Calculated properties

r2SCAN meta-GGA run on tetragonal (P42/nmc) HfO2 doped with Y on 6.25% of the cation sites, with compensating vacancies on 1.56% and uncompensated vacancies on 1.56% of the O sites, 0 GPa, Hf30Y2O62 quasirandom supercell, single configuration (remark: not checked against measurements; the tetragonal cell is distorted, and is tetragonal only on average) finished: shortest pseudocubic lattice parameter = 5.086 Å, intermediate-length cell edge in the pseudocubic setting = 5.100 Å, longest pseudocubic lattice constant = 5.178 Å
DFT-LDA run on O-deficient Sn-doped monoclinic Hf0.5Zr0.5O2 (P21/c), 6.25% of cations replaced by Sn and 1.56% of O sites vacant without charge compensation, 0 GPa, Hf15Zr15Sn2O63 quasirandom supercell, single configuration (remark: not checked against measurements) finished: shortest pseudocubic lattice parameter = 5.053 Å, intermediate-length cell edge in the pseudocubic setting = 5.168 Å, longest pseudocubic lattice constant = 5.227 Å
r2SCAN meta-GGA run on monoclinic (P21/c) ZrO2 with Ca on 3.12% of the cation sites and compensating vacancies on 1.56% of the O sites, clamped to the polar phase's (001) plane at -2% biaxial strain, in its own lowest orientation, one quasi-random Zr31CaO63 cell (remark: not checked against measurements) finished: shortest pseudocubic lattice parameter = 4.974 Å, intermediate-length cell edge in the pseudocubic setting = 5.182 Å, longest pseudocubic lattice constant = 5.410 Å
r2SCAN meta-GGA run on antipolar orthorhombic (Pbca) HfO2 with Gd on 6.25% of the cation sites, Ti on 3.12% of the cation sites and compensating vacancies on 1.56% of the O sites, stress-free, one quasi-random Hf29Gd2TiO63 cell (remark: not checked against measurements) finished: shortest pseudocubic lattice parameter = 5.041 Å, intermediate-length cell edge in the pseudocubic setting = 5.072 Å, longest pseudocubic lattice constant = 5.244 Å